First-principles data

When beta-YPS(110) (C2/m, monoclinic) (thickness t = 10.7 Å) is calculated with HSE03, the CBM depth below vacuum is 1.68 eV.
We ran DFT (r2SCAN) on LaB2O4Br (P-1, triclinic) and found that its density is 4.476 g/cm³, its mean nearest-neighbor separation is 1.686 angstrom, its unit-cell parameter a is 4.247 angstrom, its lattice parameter b is 6.659 angstrom, its c-axis lattice parameter is 8.483 angstrom and its average distance between each Br atom and its closest neighbour is 2.966 angstrom.
We ran DFT-PBEsol on La substituting for Ba in Ba3N (P63/mcm) (1 in 18) and found that its density of states N(E) averaged over approximately E_F ± 0.4 eV is 0.928 states/eV per atom.
We ran DFT (LDA) on a (0001) film of Fe3Co2 (about 8 Å thick ({111} on the underlying cubic axes), with Mn for the outermost Co) and found that its WF is 3.94 eV.
We ran DFT-PBEsol on RbSnCl3 (rubidium trichlorostannate) (P21/m, monoclinic) and found that its heat of formation is -1.44 eV atom⁻¹.
We ran LAK on willemite-II trisilicon tetranitride and found that its theoretical largest eigenvalue gap in the neighborhood of the Fermi level is 5.189 eV and its theoretical ε(lowest unoccupied) − ε(highest occupied) is 5.189 eV. In experiments on Si3N4 (amorphous), the band gap is 5.0 eV (298 K).
We ran DFT (r2SCAN) on Cs2SiCl3F3 (Fmm2) and found that its electron effective mass m* is 0.57 m₀.
We ran DFT-PBE on AlCu3 (Pmmn, orthorhombic) and found that its unit-cell parameter a is 4.237 angstrom, its lattice parameter b is 5.207 angstrom and its c-axis lattice parameter is 4.523 angstrom.
When a sheet of InSe (R3m) (2 layers) is calculated with PET-OMat-S+D3(BJ) (machine-learned potential), the cleaving energy is 0.33 J m-2.
We ran PBE+D3(BJ) on phosphorus substituting for sulfur in In4TeSe2S (P3m1, trigonal) (substitution level 1/4) and found that its ΔE_sub is 1.60 eV.
We ran HSE06@PBE on GaInSeTe (P3m1, trigonal) (remark: doubtful: the gap is so narrow that the bands may be crossed or inverted) and found that its theoretical smallest direct gap is 0.177 eV.
When VMgLiO4 (Cmcm, orthorhombic) is calculated with rSCAN (remark: doubtful: it includes the strain energy of another functional's geometry), the heat of formation is -2.76 eV atom⁻¹.
We ran DFT (r2SCAN) on the (010) surface of VW3 (Cmmm) (4.4 Å film) and found that its density of states N(E) averaged over approximately E_F ± 0.2 eV is 1.211 states/eV per atom.
We ran PBEsol+D3 on Ga2AlIn3P3As3(010) (Cm, monoclinic) (thickness t = 6.1 Å) and found that its CBM depth below vacuum is 4.78 eV.
When AlCuNi (F-43m, cubic) is calculated with DFT-PBE, the heat of formation is -0.08 eV atom⁻¹.
When the (110) surface of HfZrO4 (I41/a) (3.6 Å film) is calculated with GLLB-SC, the theoretical smallest direct gap is 6.671 eV.
We ran PBE0@PBE on an isolated sheet of InBiI2Br4 (P1, triclinic) (1 monolayer) and found that its theoretical smallest direct gap is 3.966 eV.
When anatase hafnium(IV) oxide(110) (I41/amd, tetragonal) (thickness t = 5.6 Å) is calculated with BLYP (remark: doubtful: it includes the strain energy of another functional's geometry), the surface energy per unit area is 1.45 J m-2.
We ran GFN1-xTB (tight binding) on AlScGa2In4N8 (C2, monoclinic) and found that its Debye temperature from elastic constants is 332.7 K.
We ran DFT-PBEsol on Mo2SiGe(100) (P21, monoclinic) (thickness t = 4.9 Å) and found that its WF is 4.31 eV.
When F substituting for O (next to 1 Nb and 2 V) in VNbO4 (Imm2) (25% F) is calculated with DFT-PBE (remark: doubtful: the average over energy may be far from the value at the Fermi level itself, and can even change the other way), the density of states N(E) averaged over approximately E_F ± 0.4 eV is 0.263 states/eV per atom and the spin polarization near the Fermi level is 32.69 %.
When VFeSi2(100) (P21, monoclinic) (thickness t = 4.6 Å) is calculated with DFT-PBEsol (remark: doubtful), the WF is 4.63 eV.
When AlSc3N4(11-20) (R-3m, rhombohedral) (thickness t = 6.2 Å) is calculated with DFT-PBEsol, the mean nearest-neighbor separation is 2.000 angstrom, the height difference between the highest and lowest nuclei in the film is 4.568 angstrom and the min. internuclear distance is 1.905 angstrom.
When an isolated sheet of In6Te3Se2S is calculated with r2SCAN+D3(BJ) (remark: doubtful: it includes the strain energy of another functional's geometry), the E_mix (reference: In2TeSe and In2TeS sheets of the same type) is -1.502 meV/atom.